Simulation summary

According to r2SCAN+D3(BJ), a sheet of H2CdO2 (space group P-3m1) (2 layers) has an average electron effective mass of 0.36 m_0. At the DFT (PBEsol) level, neutral Si_N in willemite-II silicon nitride (28-atom cell, N-rich) (remark: doubtful: it includes the strain energy of another functional's geometry) shows an E_f of 10.16 eV. At the DFT (PBE) level, a (11-20) slab of trigonal PdInSn (space group P3m1, trigonal) (3.4 Å film) shows an average distance from each atom to its closest neighbor of 2.648 Å, a slab thickness between the outermost nuclei of 1.903 Å and a shortest interatomic contact of 2.629 Å. According to PET-OMAD-S (machine-learned potential), orthorhombic TiWAsP (space group Imm2, orthorhombic) has a bulk modulus B0 of 179 GPa. At the PET-MAD-S 1.6 (machine-learned potential) level, Bi substituting for Pb (next to 1 Se and 5 Te) in Pb3SnSeTe3 (space group P4/mmm) (1 in 12) shows a substitution energy of 0.92 eV. At the HSE06@PBE level, a film, in (0001) orientation, of alumina (about 13 Å thick, with In for the outermost Al) shows a calculated bandgap of 3.61 eV. At the PBE+D3(BJ) level, the (11-20) surface of MgGeN2 (space group P3m1) (9.6 Å film) shows an ionization potential of 4.88 eV. According to optB88-vdW, a (10-10) slab of trigonal TaMoN2 (space group P-3m1, trigonal) (10.0 Å film) (remark: doubtful: it includes the strain energy of another functional's geometry) has an E_surf of 2.32 J/m2. According to DFT (r2SCAN), SrAg2Si2 (space group I4/mmm) has an average DOS within approximately ±0.4 eV of the Fermi level of 0.294 states/eV per atom. At the DFT (PBEsol) level, a (11-20) slab of rhombohedral ordered Mg0.5Zn0.5Se (space group R3m, rhombohedral) (10.2 Å film) shows a calculated direct band gap of 2.132 eV. According to DFT (PBEsol), a sheet of Mg2Fe2Cl2I5Br has a net magnetic moment μ of 0.67 μB/atom. When PbCO3 (Pnma) is measured, a = 5.19 Å (oP20, on the paper's own axes) and the density is 6.58 g/cm³ (cerussite). According to DFT (PBE), cerussite (lead carbonate) has an a-axis lattice constant of 6.282 Å, a cell length b of 5.237 Å, a lattice constant c of 8.568 Å, a density ρ of 6.296 g/cm3, an average distance from each atom to its closest neighbor of 1.563 Å and a shortest interatomic contact of 1.302 Å. At the DFT (PBEsol) level, rhombohedral ordered Zr0.5Ti0.5N (space group R-3m, rhombohedral) shows an a-axis lattice constant of 3.109 Å and a lattice constant c of 15.15 Å. According to DFT (PBEsol), neutral V_As (site 6 of 7) in monoclinic GaAl6As7 (space group Cm, monoclinic) (42-atom cell) (remark: doubtful: the moment doesn't fit the electron count, so bands are partly filled on this k-mesh) has a total spin magnetic moment of the cell of 0.764 μB and a maximum atom-resolved spin moment of 0.194 μB. At the WC level, orthorhombic RuGeS (space group Pmn21, orthorhombic) shows a calculated bandgap of 0.65 eV. At the DFT (PBE) level, a (100) slab of tetragonal K5Ca2Bi3 (space group I4/mmm, tetragonal) (8.5 Å film) shows an E_surf of 0.32 J/m2. At the PBE+D3(BJ) level, a neutral Cu vacancy (next to 4 As and 6 Cu) in SrCu4As2 (space group R-3m) (28-atom cell) shows an average DOS within approximately ±0.4 eV of the Fermi level of 0.246 states/eV per atom. At the SCAN level, the (010) surface of Cu2SnS3 (space group Cc) (17.1 Å film) shows a conduction band minimum below the vacuum level of 4.93 eV. According to PET-OMat-S (machine-learned potential), a (100) slab of tetragonal TaVN (space group P4/nmm, tetragonal) (6.1 Å film) has an E_surf of 2.72 J/m2. According to WC, β′-CuZn has an average DOS within approximately ±0.4 eV of the Fermi level of 0.252 states/eV per atom. At the HSE06@PBE level, a (010) slab of monoclinic ordered Sn0.5Ge0.5S0.5Te0.5 (space group Cm, monoclinic) (6.3 Å film) shows an ionization potential of 4.89 eV. At the DFT (LDA) level, a (110) slab of L21 Ni2MnSn (8.6 Å film) shows an average DOS within approximately ±0.2 eV of the Fermi level of 0.669 states/eV per atom, a spin polarisation near the Fermi level of -30.48 % and a maximum atom-resolved spin moment of 3.990 μB. At the DFT (LDA) level, neutral v_Ti in monoclinic TiVO4 (space group Pc, monoclinic) (36-atom cell) shows an average DOS within approximately ±0.4 eV of the Fermi level of 0.222 states/eV per atom, a spin polarisation near the Fermi level of 52.01 %, a total spin magnetic moment of the cell of 1.965 μB and a maximum atom-resolved spin moment of 0.729 μB. According to DFT (LDA), a 2D sheet of monoclinic MnP2GeSe6 (space group C2, monoclinic) (2 layers) has a conduction band minimum below the vacuum level of 4.51 eV. At the PET-OMat-S (machine-learned potential) level, a (11-20) slab of trigonal Sn3CGe2 (space group P3m1, trigonal) (4.1 Å film) shows an E_surf of 0.42 J/m2. At the DFT (r2SCAN) level, the (100) surface of HfO2 (space group Pca21) (5.2 Å film) shows an ionization potential of 7.72 eV. At the PBE+D3(BJ) level, a (001) slab of monoclinic ordered Sn0.5Ge0.5O2 (space group P21/c, monoclinic) (7.4 Å film) (remark: doubtful: it includes the strain energy of another functional's geometry) shows an E_surf of 1.63 J/m2. At the DFT (PBE) level, Cd_Ga in a sheet of ordered In0.5Ga0.5Te (1 in 9) shows a vacuum work function of 5.13 eV. According to DFT (PBEsol), a neutral Fe vacancy (site 1 of 2) in Fe6GaBi (space group P-6m2) (24-atom cell) has an average DOS within approximately ±0.4 eV of the Fermi level of 0.821 states/eV per atom, a spin polarisation near the Fermi level of -20.65 %, a total spin magnetic moment of the cell of 37.52 μB and a maximum atom-resolved spin moment of 2.316 μB. At the DFT (PBEsol) level, monoclinic ordered Sn0.25Ge0.25Si0.5O2 (space group C2, monoclinic) shows an a-axis lattice constant of 7.136 Å, a cell length b of 7.121 Å and a lattice constant c of 7.248 Å. At the DFT (PBEsol) level, a neutral Al-on-Ga antisite in In2GaAlN4 (space group P3m1) (32-atom cell) shows a calculated largest Eg near the Fermi energy of 0.651 eV and a calculated E_LUMO − E_HOMO of 0.651 eV. At the DFT (LDA) level, δ-titanium nitride shows an average DOS within approximately ±0.2 eV of the Fermi level of 0.406 states/eV per atom and an average Fermi velocity of 7.252 10⁵ m/s.